{"compound": "am-InGaZnO4", "system": "O atom (bonded to 3 Ga; 2.42 Å from the defect) at an O vacancy holding one H (charge -1; as H on metal; the missing O was bonded to 1 In, 2 Ga and 1 Zn; nearest metals Ga at 2.0 Å, Zn at 2.0 Å, Ga at 2.2 Å, In at 2.4 Å and Zn at 3.3 Å)", "method": "HSE06 on r²SCAN geometries", "remark": "such values missed their lab check; a learned potential made the glass; it may ionize in a larger cell; metals trap two of the electrons, and in HSE06 such forms are almost never as stable as charge +1", "quadrupole coupling C_Q of ¹⁷O [MHz]": 5.33}